- Cu<sub>2</sub>MgGeTeSe<sub>3</sub> (Cm, monoclinic): GW (G0W0 from r2SCAN) calculated energy gap 0.7 eV
- CdRbP (P6<sub>3</sub>/mmc, hexagonal), at the lattice parameters of KCdP: hybrid DFT (HSE06) calculated energy gap 1.1 eV
- Cs$_3$TaS$_4$ (I$\bar{4}$3m, no. 217): DFT-LDA formation enthalpy -1.4 eV atom⁻¹
- AuMg3Zn2 (Amm2): DFT-LDA θ<sub>D</sub> from the mean sound velocity 341.4 K
- Zr2TiSn (P4/mmm): SevenNet-l3i5 (machine-learned potential) (remark: doubtful: the cell and its end members may not have kept one structure) formation energy referenced to the Pm-3m phases of Ti<sub>3</sub>Sn and Zr<sub>3</sub>Sn 20.18 meV atom⁻¹
- CuGePSe (R3m, rhombohedral): DFT (PBEsol) formation enthalpy -0.2 eV atom⁻¹
- Al<sub>6</sub>Ni<sub>2</sub>FeMn<sub>3</sub> (Cmmm, orthorhombic): DFT-LDA (remark: doubtful: it includes the strain energy of another functional's geometry) formation energy referenced to the P4/mmm phases of MnFeAl<sub>2</sub> and MnNiAl<sub>2</sub> -5.214 meV atom⁻¹
- NaZnAsO<sub>4</sub> (sodium zinc arsenate) (I-4, tetragonal): SCAN (remark: doubtful: it includes the strain energy of another functional's geometry) formation enthalpy -1.7 eV atom⁻¹
- Al<sub>4</sub>Co<sub>3</sub>Ru (P4/mmm, tetragonal): DFT (r2SCAN) mean atomic volume 12 A^3/atom
- SnMg<sub>6</sub>O<sub>8</sub> (Fm-3m, cubic): PET-OMAD-S (machine-learned potential) bulk modulus 130 GPa
- CdMgPt<sub>4</sub>La<sub>4</sub> (C2/m, monoclinic): DFT (PBEsol) bulk modulus 92 GPa
- PtIrTiMg (I-4m2, tetragonal): DFT (PBEsol) (remark: without LO-TO splitting) highest-frequency Γ mode without LO–TO splitting 351 cm⁻¹
- Ag<sub>4</sub>Rb<sub>3</sub>KSe<sub>4</sub> (I4mm, tetragonal), sheared by +1.8% between the [001] and [110] axes: DFT (PBEsol) lowest zone-centre optic mode frequency (negative when imaginary) 30.79 cm⁻¹
- In<sub>3</sub>PdIr<sub>2</sub> (P4/mmm, tetragonal): DFT (r2SCAN) mean atomic volume 17 A^3/atom
- Ni<sub>2</sub>IrMgC (P4/mmm, tetragonal): hybrid DFT (HSE06) (remark: doubtful: it includes the strain energy of another functional's geometry) formation enthalpy -0.2 eV atom⁻¹
- D019 Mg<sub>3</sub>Y: r2SCAN+SOC mean atomic volume 25 A^3/atom
- PF3 (Ama2), at 1 GPa: PBEsol+D3(BJ) mean atomic volume 13 A^3/atom
- AlSnKF<sub>6</sub> (P1, triclinic): DFT (PBEsol) formation enthalpy -3.0 eV atom⁻¹
- Rh<sub>2</sub>TiW<sub>3</sub> (Fmm2, orthorhombic): WC density of electronic states g(E) within roughly 0.2 eV on either side of the Fermi level 0.908 states/eV per atom
- Zn<sub>3</sub>CdMgSe<sub>5</sub> (Imm2, orthorhombic): MACE-MPA-0 (machine-learned potential) bulk modulus 50 GPa
- Sn<sub>6</sub>PdCuBa<sub>2</sub> (Amm2, orthorhombic): DFT (r2SCAN) crystal density 7.083 g/cm^3, mean nearest-neighbour distance 2.866 angstrom, a 6.985 angstrom, length of lattice vector b 6.988 angstrom, cell length c 11.11 angstrom, mean nearest-neighbour (NN) distance of palladium for a coordination number of 5 2.704 angstrom
- Cd<sub>3</sub>Mg<sub>2</sub>S<sub>3</sub>Te<sub>2</sub> (R3m, rhombohedral), +0.8% [11-20] uniaxial strain: hybrid DFT (HSE06) average strain perpendicular to the loading direction -0.263 %
- TiSiC<sub>2</sub> (P-4m2, tetragonal), uniaxially strained by -1.5% along [110], zero transverse strain: DFT (PBEsol) strain energy E<sub>s</sub> 2.092 meV atom⁻¹, stress along the uniaxial loading direction (positive for tension) -3.532 GPa
- SrCa<sub>2</sub>Cl<sub>6</sub> (P-62m, hexagonal), at the lattice parameters of Ca<sub>2</sub>SrBr<sub>6</sub>: MACE-MPA-0+D3(BJ) (machine-learned potential) lowest zone-centre optic mode frequency (negative when imaginary) -104.6 cm⁻¹